At the r²SCAN+rVV10 level, HgCd2Te2Se (space group Cmc21) shows a volume per atom of 33 Å3/atom.